Calculated properties

PBE run on indium monoselenide (InSe), two-dimensional crystal finished: lattice constant a = 4.084 Å, mean distance to the nearest neighbour = 2.682 Å, height between the outermost atoms = 5.380 Å
PBE run on CrMoN₂ in P3m1, trigonal, uniaxially strained by -2% along [1-100] finished: lattice constant a = 5.540 Å, lattice constant c = 5.421 Å, density = 8.009 g/cm³, mean distance to the nearest neighbour = 2.045 Å, shortest distance from Mo to its first shell of neighbours = 2.045 Å, longest distance from Mo to its first shell of neighbours = 2.181 Å
PBEsol run on Al₂InGa₃As₆ in P31m, trigonal, (0001) biaxial strain, ε = -0.8% finished: lattice constant a = 6.942 Å, lattice constant c = 6.685 Å, density = 4.925 g/cm³, mean distance to the nearest neighbour = 2.453 Å, shortest distance from As to its first shell of neighbours = 2.421 Å, longest distance from As to its first shell of neighbours = 2.623 Å
PBEsol run on TiW in Cmmm, orthorhombic, (001) biaxial strain, ε = -3% finished: lattice constant a = 3.044 Å, lattice constant b = 4.372 Å, lattice constant c = 4.568 Å, density = 12.66 g/cm³, mean distance to the nearest neighbour = 2.664 Å, shortest distance from W to its first shell of neighbours = 2.664 Å
PBEsol run on Au4GaPb in R3, at 6 GPa finished: lattice constant a = 5.358 Å, lattice constant c = 13.34 Å, density = 16.00 g/cm³, mean distance to the nearest neighbour = 2.759 Å, shortest distance from Ga to its first shell of neighbours = 2.731 Å, longest distance from Ga to its first shell of neighbours = 2.731 Å
PBE run on TiTaNb₅N₇ in I4mm, tetragonal, at 2 gigapascals finished: lattice constant a = 3.085 Å, lattice constant c = 31.09 Å, density = 8.879 g/cm³, mean distance to the nearest neighbour = 2.163 Å, shortest distance from Ti to its first shell of neighbours = 2.061 Å, longest distance from Ti to its first shell of neighbours = 2.182 Å
PBEsol run on Ga₂AlAs₃ in Imm2, orthorhombic finished: lattice constant a = 4.028 Å, lattice constant b = 12.07 Å, lattice constant c = 5.681 Å, density = 4.705 g/cm³, mean distance to the nearest neighbour = 2.461 Å, shortest distance from Al to its first shell of neighbours = 2.458 Å
PBE run on Tl₆VNbO₈ in Amm2, orthorhombic, (001) biaxial strain, ε = -1.6% finished: lattice constant a = 10.95 Å, lattice constant b = 8.309 Å, lattice constant c = 7.603 Å, density = 7.194 g/cm³, mean distance to the nearest neighbour = 2.087 Å, shortest distance from Tl to its first shell of neighbours = 2.489 Å
PBE run on BaSrHf₂O₆ in P4/mmm, tetragonal, (001) biaxial strain, ε = +1.6% finished: lattice constant a = 4.232 Å, lattice constant c = 8.271 Å, density = 7.598 g/cm³, mean distance to the nearest neighbour = 2.261 Å, shortest distance from Hf to its first shell of neighbours = 2.044 Å, longest distance from Hf to its first shell of neighbours = 2.116 Å
PBEsol run on RhPd in R-3m, rhombohedral, (0001) biaxial strain, ε = +2.25% finished: lattice constant a = 2.773 Å, lattice constant c = 26.06 Å, density = 12.02 g/cm³, mean distance to the nearest neighbour = 2.664 Å, shortest distance from Pd to its first shell of neighbours = 2.711 Å, longest distance from Pd to its first shell of neighbours = 2.773 Å
PBE run on HfNbAlC in P-3m1 finished: lattice constant a = 3.199 Å, lattice constant c = 14.15 Å, density = 8.218 g/cm³, mean distance to the nearest neighbour = 2.393 Å
PBEsol run on rhombohedral BiAlO₃, (0001) biaxial strain, ε = -1% finished: lattice constant a = 5.306 Å, lattice constant c = 13.29 Å, density = 8.727 g/cm³, mean distance to the nearest neighbour = 1.969 Å, shortest distance from O to its first shell of neighbours = 1.872 Å, longest distance from O to its first shell of neighbours = 1.946 Å [lab value: unstrained BiAlO3 (perovskite, R3c): density 8.201 g/cm³ (from unit-cell volume); unstrained BiAlO3 (trigonal, R3c): a = 5.375, c = 13.393 Å]